Simulation summary

- a-InGaZnO4 cooled at a rate of 3 × 10¹² K/s, In atom (with a share of the trapped electrons; neighbours O at 2.07, 2.10 and 2.36 Å; nearest metal In at 2.93 Å; 1.79 Å from the defect) at an O vacancy holding one H (charge -1; as H on metal; the missing O was bonded to 2 In and 1 Zn; nearest metals In at 1.8 Å, In at 1.8 Å, Zn at 2.0 Å, Ga at 3.0 Å and Ga at 3.4 Å): r2SCAN meta-GGA (remark: a learned potential made the glass; metals trap two of the electrons, and in HSE06 such forms are almost never as stable as charge +1) gain of s electrons in the atom's sphere (relative to the same atom without the defect) 0.16